DFT results

Within HSE06, orthorhombic Cu2GeTe2Se (space group Cmc2_1) (temperature: 300) is found to have a maximum directional lattice thermal conductivity κ_lat at T = 300 K (BTE with HSE06 force constants) of 4.53 W/m·K, a directionally averaged lattice thermal conductivity κL of the isotopically pure crystal at 300 K from the HSE06 phonon BTE of 4.35 W/m·K, a fraction of the scattering of heat-carrying phonons arising from four-phonon (4ph) processes in an HSE06 Boltzmann transport calculation at 300 K of 13.1 %, a Λ50 at 300 K (phonon BTE, HSE06) of 107.4 nm, a 300 K lattice thermal conductivity (LTC) along a from the Peierls–Boltzmann equation using HSE06 of 4.25 W/m·K and a lattice contribution to the thermal conductivity along b at 300 K (Boltzmann transport, HSE06 hybrid functional) of 4.10 W/m·K.

Within HSE06, orthorhombic ordered Sc0.5Al0.5N (space group Pmc2_1) is found to have a maximum directional lattice thermal conductivity κ_lat at T = 300 K (BTE with HSE06 force constants) of 61.41 W/m·K and an increase in lattice thermal conductivity on isotopic purification at 300 K (HSE06) of 0.08 %.

trigonal lutetium mercury oxide (Lu2HgO4) (space group P-3m1) (temperature: 300) was studied in HSE06, where its maximum directional lattice thermal conductivity κ_lat at T = 300 K (BTE with HSE06 force constants) equals 5.67 W/m·K, its directionally averaged lattice thermal conductivity κL of the isotopically pure crystal at 300 K from the HSE06 phonon BTE equals 5.46 W/m·K, its fraction of the scattering of heat-carrying phonons arising from four-phonon (4ph) processes in an HSE06 Boltzmann transport calculation at 300 K equals 7.0 %, its Λ50 at 300 K (phonon BTE, HSE06) equals 38.8 nm, its 300 K lattice thermal conductivity (LTC) along a from the Peierls–Boltzmann equation using HSE06 equals 5.32 W/m·K and its lattice contribution to the thermal conductivity along b at 300 K (Boltzmann transport, HSE06 hybrid functional) equals 5.32 W/m·K.

Within HSE06, sulvanite-type copper tantalum sulfide is found to have a maximum directional lattice thermal conductivity κ_lat at T = 300 K (BTE with HSE06 force constants) of 4.75 W/m·K.